DFT (PBE) run on Al3Zr4 [P6/mmm], +2.4% biaxial strain in the (0001) plane finished: volume per atom = 20.4 Å³ per atom